Calculated properties

formula; space group; functional; remark; magnetic moment [μB/atom]
cubic ZrO₂; Fm-3m; HSE06; -; 0.00
uranium cobalt silicide UCo₃Si₂; C2/m; r2SCAN+rVV10; the magnetic order is undecided; 0.17
Sc₄Sb₃S; R-3m; r2SCAN+rVV10; -; 0.00
barium manganese oxide BaMn₂O₃; Immm; PBEsol; -; 0.00
lithium niobium telluride LiNb₂Te₄; P3m1; r²SCAN; -; 0.04
Zn8GaTi7F48; R-3; r2SCAN0; the magnetic order is undecided; 0.02
Gd-Cd-Sn compound GdCd₂Sn; P4/mmm; r²SCAN; -; 0.00
potassium lead chloride K₂PbCl₄; Pbam; r2SCAN+rVV10; -; 0.00
RbVMo2O8; P-3m1; r2SCAN+U; -; 0.00
barium zirconium titanium oxide Ba₈ZrTi₇O₂₄; I4mm; r2SCAN+rVV10; -; 0.00
KCsGeS₃; C2/m; r2SCAN+rVV10; -; 0.00
La-Ni-Rh-Be compound La₁₂Ni₂₃Rh₃₆Be; P-6m2; PBEsol; -; 0.00
Ta2RhAl3; P63/mmc; r²SCAN; -; 0.00
Ta-Rh-Zn compound TaRh₄Zn₃; P4/mmm; r²SCAN; -; 0.00
Sr₄CaMg₄Co₃P₈O₃₂; P1; r2SCAN+U; the magnetic order is undecided; 0.06
CaV4O10; P-1; r2SCAN+U; the magnetic order is undecided; 0.13
Al₈In₇Zn₈SbO₃₂; C2/m; r2SCANh; -; 0.00
Sc-Pt-In compound Sc₃Pt₂In₃; P-62m; r²SCAN; -; 0.00
magnesium zinc tin sulfide Mg₇Zn₁₆SnS₂₄; Pm; r2SCANh; -; 0.00
strontium silver tin oxide Sr₃AgSn₁₂O₁₆; P1; r²SCAN; -; 0.00
V-Ni-Al compound VNiAl; P4mm; r²SCAN; the magnetic order is undecided; 0.24
lead titanium oxide Pb₄TiO₆; Cc; r²SCAN; -; 0.00
yttrium cobalt oxide YCoO₃; Pnma; r²SCAN; -; 0.00
calcium copper germanide Ca₂CuGe; Amm2; r²SCAN; -; 0.00